At the r2SCAN level, the Pd(i) defect in YAG (YAG) shows a distance from the Pd atom to its nearest neighbour, O (charge +4) of 1.96 Å, a distance from the Pd atom to its nearest neighbour, O (charge +3) of 1.89 Å, a distance from the Pd atom to its nearest neighbour, O (charge +2) of 1.92 Å, a distance from the Pd atom to its nearest neighbour, O (charge +1) of 1.96 Å and a distance from the Pd atom to its nearest neighbour, O (charge 0) of 1.98 Å.